{"compound": "HfTiNi6", "space_group": "P-6m2", "method": "DFT-r2SCAN", "enthalpy of formation [eV per atom]": -0.45}
{"compound": "Th2Co15Cu2", "space_group": "R-3m", "method": "DFT-r2SCAN", "mean atomic volume [Å^3/atom]": 13.2}
{"compound": "Lu2Te3", "space_group": "R-3m", "method": "DFT-HSE06", "calculated band gap [eV]": 1.49}
{"compound": "CsGeBr3", "space_group": "Amm2", "method": "DFT-r2SCAN", "total magnetic moment per atom [μ_B/atom]": 0.00}